- alpha-quartz SiO2 (P3221), Hf on Si's site next to interstitial O, charge -1, spin 1/2, about C1 symmetry, nucleus: Hf with 5 O at 1.94 to 2.05 Å, part of the defect, 2.04 Å from the atom with the most spin: hybrid DFT (HSE06) (remark: the isotropic part lacks core polarization) ¹⁷⁷Hf Fermi contact hyperfine interaction -40.8 MHz, axial hyperfine constant b of hafnium-177 with A∥ = a + 2b 0.87 MHz
- BH on the (10-11) surface of ruthenium: optB88-vdW//rev-vdW-DF2 (remark: the same calculation in rev-vdW-DF2 missed its lab check) ΔE_form (ref. BH3(g) and H2(g)) -2.25 eV
- InGaZnO4 (P2/m), Ga on Zn's site next to interstitial O, Ga and Zn ordered in rows, charge 0, spin 1/2, about C1 symmetry: DD-PBE0 on HSE06 geometries (remark: this charge is never the stable one) spin population summed over all Ga atoms -0.01 electrons, spin population summed over all In atoms 0.00 electrons, spin population summed over all O atoms 1.00 electrons, spin population summed over all Zn atoms 0.01 electrons
- amorphous indium-zinc oxide (1:1 In:Zn), O atom (neighbours Zn at 1.99 Å (which has 4 O), Zn at 2.07 Å (4 O), In at 2.18 Å (6 O), In at 2.26 Å (4 O); 2.71 Å from the defect) at an O vacancy (charge +1; the missing O was bonded to 2 In and 1 Zn; nearest metals In at 2.0 Å, Zn at 2.1 Å, In at 2.2 Å, In at 3.1 Å and In at 3.3 Å): HSE06 on r2SCAN geometries (remark: a learned potential made the glass; it may ionize in a larger cell; this form is never the stable one in HSE06) spin-up minus spin-down s-electron count in the atomic PAW sphere 0.006 electrons, α minus β p-electron population in the atom's PAW sphere 0.057 electrons
- the reaction cyclo[CCCHCHCHCH]* → CHCHCHCHCC* on Mo(111): optB88-vdW//rev-vdW-DF2 (remark: not checked against measurements) reaction energy with each species adsorbed separately -0.24 eV
- SrTiO3 with the perovskite structure, (001) film clamped to the lattice of SrVO3, space group I4cm, pseudocubic axes a ≤ b: DFT (LDA) (remark: not checked against measurements) cell length a 3.776 Å, lattice parameter b 3.776 Å, c 3.937 Å, volume per formula unit 56.14 Å^3, avg. ∠M–X–M (X = anion linking MX₆ octahedra) 168.5 deg
- (301) cubic Cu surface (Fm-3m, #225), unreconstructed, vicinal to (100): DFT (PBEsol) (remark: not checked against measurements) electron work function 4.49 eV [measured: Cu (Fm-3m): work function 4.48 eV (clean surface)]
- β-Ga2O3, sodium atom occupying a gallium lattice site (Na(Ga)), charge -1, spin 1/2, on the Ga site with 6 O at a mean 2.00 Å, about C1 symmetry, nucleus: Ga with 4 O at 1.83 to 1.85 Å, 3.16 Å from the atom with the most spin: hybrid DFT (HSE06) (remark: the isotropic part lacks core polarization) isotropic hyperfine parameter a(⁶⁹Ga) -6.71 MHz, Ga-69 dipolar hyperfine constant A_dip (A∥ = A_iso + 2A_dip) 0.39 MHz
- amorphous Ta2O5 surface bearing 4.7 OH groups per nm², reaction O-H* + O-Hf(NMe2)3* → (O)2Hf(NMe2)2* + HNMe2 (later ligand exchange; following O-H* + Hf(NMe2)4 → O-Hf(NMe2)3* + HNMe2; the grafted Hf is bonded to one O and one OH of the surface), 1.27 nm² cell: rev-vdW-DF2//r2SCAN+rVV10 (remark: r2SCAN+rVV10 missed its lab check on barriers; one patch of a glass that a learned potential made) forward barrier from the beginning of the reaction path 0.74 eV, ΔE‡_rev (adsorbed products) 1.20 eV, overall barrier height, largest energy difference between any state and a later, higher one, counting desorption 1.62 eV
- tetragonal Ni2YGe2 (I4/mmm, #139): PBEsol + Boltzmann transport (remark: the same calculation in r2SCAN missed its lab check) phonon-limited electrical resistivity along a at 295 K 29.3 μΩ-cm, ρ_c(295 K), phonon-limited 15.0 μΩ-cm, phonon-limited electrical resistivity at 295 K, averaged over directions 22.2 μΩ-cm
- a-HfO2 with an OH site density of 6.7 sites/nm², reaction HfCp2Me2 → Hf(C5H5)2Me* + Me* (HfCp2Me2 = bis(cyclopentadienyl)dimethylhafnium), 1.19 nm² cell: r2SCAN+rVV10 (remark: not checked against measurements; one patch of a glass that a learned potential made) ΔE_r for forming the adsorbed products from the non-interacting reactants -1.03 eV
- amorphous indium-zinc oxide (1:3 In:Zn), O atom (neighbours Zn at 1.96 Å (which has 4 O), Zn at 2.01 Å (4 O), Zn at 2.04 Å (4 O), In at 2.27 Å (5 O); 2.68 Å from the defect) at interstitial H (charge 0; as H on metal; nearest metals Zn at 1.7 Å, Zn at 2.1 Å, Zn at 2.8 Å, Zn at 3.0 Å and Zn at 3.1 Å): LAK on r2SCAN geometries (remark: a learned potential made the glass; the structure isn't a minimum in HSE06; this form is never the stable one in HSE06) spin-up minus spin-down s-electron count in the atomic PAW sphere 0.004 electrons, α minus β p-electron population in the atom's PAW sphere 0.070 electrons
- electron-impact fragmentation of TaCl2(NH2) gas into the positive ion TaCl2⁺ and the negative ion NH2⁻: CCSD(T)//ωB97X-D3(BJ) (remark: not checked against measurements; a ground state's spin is unsure) 0 K thermochemical limit for the reaction 11.49 eV
- CoSi2, close-packed B-type step (triangular microfacet) on the (111) surface, fluorite structure, unreconstructed, terrace ending in a whole Si-Co-Si layer, one layer high, from the vicinal (331) surface with terraces 7.6 Å wide, lowest-energy edge termination in PBEsol at midway chemical potentials, whose least coordinated atom is Co with 6 neighbours, stoichiometric, for the Co atom with 7 neighbours within 2.76 Å: DFT (PBEsol) outward displacement from the bulk position normal to the vicinal surface 0.02 Å, mean bond strain with respect to the bulk crystal -0.6 %, centroid of the occupied d-projected DOS with respect to E_F -2.21 eV
- gaseous Zn(Me-amd)2⁺, doublet, cation of: bis(N,N'-dimethylacetamidinato)zinc: ωB97X-D3(BJ) ZPVE 7.144 eV
- CoSi (P213), free-standing 0.59 nm diameter [111] nanowire, 20 atoms per repeat, as Co10Si10, 300 K, current along the wire: PBEsol on rescaled r2SCAN geometries (remark: not checked against measurements; a lower magnetic state may have been missed) ballistic conductance 1.52 G₀, area-normalized ballistic conductance 0.424 ×10¹⁵ S/m², ballistic conductance per unit area relative to bulk 5.44, conductivity relative to bulk at the same constant relaxation time 4.41, majority-spin ballistic conductance fraction G_maj/(G_maj + G_min) 6.0 %
- A15 Mo3Sn (Pm-3n): LAK (remark: not checked against measurements) total Fermi surface area, summed over both spins 31.1 Å⁻², average carrier speed at the Fermi level 6.01 ×10⁵ m/s, density of states at the Fermi level 0.542 states/(eV atom)
- AuCu3-type Ga3Sc: LAK (remark: not checked against measurements) ρ₀λ product (constant mean free path approximation) 9.77 ×10⁻¹⁶ Ω m²
- a-InGaZnO (In:Ga:Zn = 5:1:3), Zn atom (bonded to 4 O at 1.93 to 2.09 Å), defect-free, quenched sample 2: LAK on r2SCAN geometries (remark: such values missed their lab check; a learned potential made the glass) electric quadrupole interaction constant C_Q(⁶⁷Zn) 24.2 MHz
- diamond cubic Si, carbon–fluorine complex (C(Si)–F(i)), charge 0, spin 1/2, about Cs symmetry, nucleus: Si with 4 Si at 2.33 to 2.39 Å, 2.39 Å from the atom with the most spin, mean of 2 alike: hybrid DFT (HSE06) (remark: this charge is never the stable one; probably depends on the cell's size) atomic spin population (Voronoi partitioning) 0.043 electrons, site-projected net spin of s character (PAW sphere) 0.006 electrons, net p-electron spin within the atom's projector augmented-wave sphere 0.005 electrons, integrated d spin density inside the atomic PAW sphere 0.003 electrons
- amorphous In-Zn oxide (In:Zn = 5:1), O atom (bonded to 4 In; to 3 In and 1 Zn without the defect; 3.45 Å from the defect) at interstitial H (charge -1; as a hydroxyl; nearest metals Zn at 2.5 Å, In at 2.6 Å, In at 2.8 Å, In at 2.9 Å and In at 2.9 Å): LAK on r2SCAN geometries (remark: such values missed their lab check; a learned potential made the glass; it may ionize in a larger cell; metals trap two of the electrons, and in HSE06 such forms are almost never as stable as charge +1; includes a lasting rearrangement of the glass) C_Q(¹⁷O) 2.20 MHz
- amorphous Si3N4 with 4.3 NH2 and 4.3 NH per 100 Å² of surface, (tert-butyl)(dimethylamino)dimethylsilane adsorbed, 1.16 nm² cell, gas at 10 Pa: transition-state theory on r2SCAN+rVV10 (remark: not checked against measurements; one patch of a glass that a learned potential made; the slab has a lower form) log10 of the fractional coverage of physisorbed or chemisorbed intact molecules in equilibrium with the gas at 250 °C, not counting reactions -8.3
- w-AlN, germanium atom occupying an aluminum lattice site (Ge(Al)), charge 0, spin 1/2, about Cs symmetry, nucleus: N with 3 Al at 1.86 to 1.89 Å and 1 Ge at 2.00 Å, 2.0 Å from the atom with the most spin: r2SCAN on HSE06 geometries (remark: this charge is never the stable one; in a test radical the isotropic part was over 25% off the all-electron value) ¹⁴N Fermi contact hyperfine constant 76.3 MHz, ¹⁴N anisotropic hyperfine constant b (A∥ = a + 2b) 5.65 MHz
- clean (111) facet of Pt, reaction Ru(chd)(CO)3 → C9H7O3Ru* + H* (by C-H scission; Ru(chd)(CO)3 = tricarbonyl(1,3-cyclohexadiene)ruthenium), 1.07 nm² cell: rev-vdW-DF2//r2SCAN+rVV10 (remark: r2SCAN+rVV10 missed its lab check on barriers; its electronic state is in doubt; the adsorbed molecule has a nearly broken bond) surface reaction barrier starting from the adsorbed state 0.62 eV